Calculated properties

We ran r2SCAN on interstitial H near the interface of HfO2/SiO2 on Si0.5Ge0.5(001) strained to Si (0.6 Å into the amorphous SiO2 from interface 1, the upper (001) face of Si0.5Ge0.5 against SiO2, bonded to 1 Ge + 1 Si at charge +1, bonded to 1 Si at charge -1) (remark: one site in one model; shallow levels aren't counted; its rebonding leaves an atom further out short of a bond; its depth differs with its charge) and found that its thermodynamically stable charge state for E_F at the Si0.5Ge0.5 valence band maximum is 1 e and its stable defect charge state at E_F = E_C of Si0.5Ge0.5 is -1 e.